reaction Ru(CH2CHCHCH2)(PhEt)* + O* → Ru(PhEt)* + CH2CHCHCH2O* on Ru(0001), PhEt: ethylbenzene; optB88-vdW//rev-vdW-DF2 (remark: this method puts whole depositions too far uphill); reaction energy relative to isolated adsorbed species, without coadsorbate interactions 0.03 eV
reaction RuCl(CO)* → Ru(CO)* + Cl* on Ru/Si-terminated CsCl-type RuSi(110); rev-vdW-DF2 (remark: this method puts whole depositions too far uphill); reaction energy relative to isolated adsorbed species, without coadsorbate interactions 0.81 eV
Si(100)-(2×1), with one H on each dimer atom, carrying the product of Mo(CO)6 → Mo(CO)5* + CO, reaction Mo(CO)5* + H2 → Mo(CO)4(H2)* + CO, 1.18 nm² cell; optB88-vdW//r2SCAN+rVV10 (remark: not checked against measurements); energy of the adsorbed products relative to the separated reactants 1.02 eV; reaction energy including product desorption, relative to the separated reactants 1.16 eV; energy cost of desorbing the volatile by-product 0.14 eV
reaction cyclo[CH2CH2CHCHCH]* → CpH* + H* on N-terminated ε-TaN(10-11); optB88-vdW//rev-vdW-DF2 (remark: not checked against measurements); reaction energy relative to isolated adsorbed species, without coadsorbate interactions -0.77 eV
the reaction HCOOH* → HCO* + OH* on Mo(110) precovered with 10.7 F per nm², 1.12 nm² cell; optB88-vdW//rev-vdW-DF2 (remark: not checked against measurements; the layer rearranges into a higher form than its reference, and a lower one may exist; the layer has a lower arrangement that the search missed); reaction energy relative to isolated adsorbed species, without coadsorbate interactions -1.53 eV
amorphous SiO2 with 4.1 OH groups per square nanometer, reaction O-H* + O-Si(OEt)3* → (O)2Si(OEt)2* + EtOH (later ligand exchange; following O-H* + Si(OEt)4 → O-Si(OEt)3* + EtOH; the grafted Si is bonded to one O of the surface), 1.45 nm² surface cell; RPBE//r2SCAN+rVV10 (remark: not checked against measurements; one patch of a glass that a learned potential made); E_rxn to fully separated products 0.66 eV; reaction energy to the separated products at the best site found 0.18 eV; energy change of reaction up to the adsorbed products 0.79 eV; energy needed to release the adsorbed product into the gas phase -0.13 eV
CH3O(ads) → HCHO(ads) + H(ads) on the Co(0001) surface; optB88-vdW//rev-vdW-DF2 (remark: not checked against measurements); reaction energy relative to isolated adsorbed species, without coadsorbate interactions 0.48 eV
reaction TiBr4* + SiCl3* → TiBr3* + SiBrCl3* on Si-terminated TiSi(210) (axes b < c < a); optB88-vdW//rev-vdW-DF2 (remark: this method puts whole depositions too far uphill); reaction energy relative to isolated adsorbed species, without coadsorbate interactions 1.48 eV
the reaction CH3CHCH2* → CH3CHCH* + H* on Si-terminated NiSi2(111); optB88-vdW//rev-vdW-DF2 (remark: not checked against measurements); reaction energy relative to isolated adsorbed species, without coadsorbate interactions 0.26 eV
cleavage of adsorbed Ti(CH3) into adsorbed Ti(CH2) and one H adatom on the Si-terminated (021) face of TiSi2 in the C49 structure (lattice constants ordered a < c < b); optB88-vdW//rev-vdW-DF2 (remark: this method puts whole depositions too far uphill); reaction energy relative to isolated adsorbed species, without coadsorbate interactions 0.15 eV
amorphous Si3N4 with 4.3 NH2 and 4.3 NH per nm², reaction N-H* + Ru(EtCp)2 → N-Ru(EtCp)* + EtCpH (Ru(EtCp)2 = bis(ethylcyclopentadienyl)ruthenium) at a full inhibitor layer of acetic acid (bound by AcOH + NH2* → C2H3O2* + NH3; 4.3 per nm²), less one molecule per cell,, 1.16 nm² cell; HSE06-D3(BJ)//r2SCAN+rVV10 (remark: not checked against measurements; its edge-sharing tetrahedra may be unusually reactive; one patch of a glass that a learned potential made; the separated products may be too high; the slab has a lower form); reaction energy including product desorption, relative to the separated reactants 2.73 eV
amorphous HfO2 with 6.7 OH per nm², reaction [C2H5O]* + Hf(NMe2)4 → NMe2* + [C2H5O]Hf(NMe2)3 (Hf(NMe2)4 = tetrakis(dimethylamido)hafnium) at a full inhibitor layer of ethanol (bound by EtOH + OH* → C2H5O* + H2O; 5.9 per nm²), less one molecule per cell,, 1.19 nm² cell; r2SCAN+rVV10 (remark: not checked against measurements; one patch of a glass that a learned potential made); energy of the adsorbed products relative to the separated reactants -0.55 eV; reaction energy including product desorption, relative to the separated reactants 0.28 eV
Si(001)-2x1:H containing one C atom in the subsurface position right below the reaction site, reaction H* + H* → H2(g) (recombinative desorption) at neighbouring atoms of two dimers in one row (Si-H and Si-H), 2.36 nm² surface cell; RPBE//r2SCAN+rVV10 (remark: not checked against measurements); E_rxn to fully separated products 2.12 eV; energy change of reaction up to the adsorbed products 2.14 eV; energy needed to release the adsorbed product into the gas phase -0.01 eV
reaction Si(CH3)(OC(CF3)(CHC(CF3)(O)))* → hfac* + SiCH3* on Ir(111), hfac: hexafluoroacetylacetonate; optB88-vdW//rev-vdW-DF2 (remark: not checked against measurements); reaction energy relative to isolated adsorbed species, without coadsorbate interactions 0.38 eV
reaction Co(Me-amd)* → Co* + Me-amd* on Si-terminated CoSi2(111), Me-amd: N,N'-dimethylacetamidinate; optB88-vdW//rev-vdW-DF2 (remark: this method puts whole depositions too far uphill); reaction energy relative to isolated adsorbed species, without coadsorbate interactions 0.38 eV
the reaction Hacac* → acac* + H* on Al-terminated RuAl(100), Hacac: acetylacetone (enol), acac: acetylacetonate; r2SCAN+rVV10//rev-vdW-DF2 (remark: not checked against measurements); reaction energy relative to isolated adsorbed species, without coadsorbate interactions 0.21 eV